First-principles data

Formula & Symmetry & System & Theory & Remark & Surface energy σ [J m-2] \\
\hline
AuPS4 & P-1 & (1-23) surface & r²SCAN+rVV10 & - & 0.13 \\
Ca$_{2}$O$_{3}$Sc (103) surface & Immm & - & r²SCAN+rVV10 & - & 0.91 \\
Na$_{2}$OS$_{2}$Si (100) surface & Cmc2$_{1}$ & - & r²SCAN+rVV10 & - & 0.26 \\
AsKZn (11$\bar{2}$1) surface & P$\bar{6}$m2 & - & r²SCAN+rVV10 & - & 0.63 \\
Ho$_{2}$MgO$_{6}$Ti (010) surface & P2$_{1}$/c & - & DFT (r2SCAN) & - & 1.47 \\
Cu$_{2}$GeHgSe$_{2}$Te$_{2}$ (11$\bar{1}$) surface & C2 & - & DFT (r2SCAN) & - & 0.38 \\
Mg5CdS6 & C2/m & (10-1) surface & DFT (r2SCAN) & - & 0.47 \\
ScCrC2 & P63/mmc & (20-21) surface & DFT (r2SCAN) & - & 2.19 \\
Ca$_{4}$F$_{6}$O (100) surface & P4$_{2}$/nmc & - & DFT (r2SCAN) & - & 0.77 \\
AlB2-type scandium diboride (10$\bar{1}$2) surface & - & - & DFT (r2SCAN) & - & 3.07 \\
Ga$_{2}$InNi$_{3}$ (0001) surface & P6/mmm & spin-restricted & DFT (r2SCAN) & - & 1.48 \\
potassium orthonitrate (011) surface & Pnma & - & DFT (r2SCAN) & - & 0.33 \\
Nb2AuAl3 & P63/mmc & (21-30) surface & r²SCAN+rVV10 & - & 2.25 \\
O$_{8}$Pb$_{3}$Sn (11$\bar{2}$0) surface & P3$_{2}$21 & - & DFT (r2SCAN) & perhaps lowered by a distortion & 0.50 \\
GeInPt (111) surface & F$\bar{4}$3m & - & DFT (r2SCAN) & - & 0.83 \\
Mn5Sn7 & I4mm & (312) surface & DFT (r2SCAN) & - & 0.76 \\
ClNZn$_{2}$ (011) surface & Pna2$_{1}$ & - & DFT (r2SCAN) & - & 0.73 \\
TaNbB & Cmcm & (061) surface & r²SCAN+rVV10 & - & 3.54 \\
AlMg (101) surface & P4/mmm & - & DFT (r2SCAN) & - & 0.72 \\
Nb$_{2}$NiSi$_{2}$ (011) surface & Immm & spin-restricted & DFT (r2SCAN) & - & 2.50 \\
Te$_{3}$Zr$_{2}$ (11$\bar{2}$3) surface & P$\bar{3}$1c & - & DFT (r2SCAN) & - & 0.53 \\
N$_{2}$ScTi$_{2}$ (20$\bar{1}$) surface & C2/m & - & DFT (r2SCAN) & - & 1.66 \\
MgGeO3 & Pbca & (021) surface & DFT (r2SCAN) & - & 1.00 \\
F$_{6}$ORa$_{4}$ (110) surface & P4$_{2}$/nmc & - & DFT (r2SCAN) & - & 0.41 \\
BGeNaO$_{4}$ (101) surface & I$\bar{4}$ & - & DFT (r2SCAN) & may be polar & 0.98 \\
σ-AlTa$_{2}$ (210) surface & P4$_{2}$/mnm & - & DFT (r2SCAN) & - & 2.65 \\
Fe$_{8}$Mn (100) surface & I4/mmm & - & DFT (r2SCAN) & - & 2.27 \\
Rh$_{3}$Te$_{4}$ (20$\bar{1}$) surface & C2/m & - & r²SCAN+rVV10 & - & 0.52 \\
CuNdOTe (103) surface & P4/nmm & - & r²SCAN+rVV10 & - & 0.86 \\
Bi$_{3}$CaMg$_{3}$ (12$\bar{3}$2) surface & R3c & - & DFT (r2SCAN) & - & 0.40 \\
Ga$_{5}$PtY (100) surface & P4/mmm & - & DFT (r2SCAN) & - & 0.91 \\
Al$_{9}$Co$_{3}$Y$_{2}$ (010) surface & Cmcm & spin-restricted & DFT (r2SCAN) & - & 1.73 \\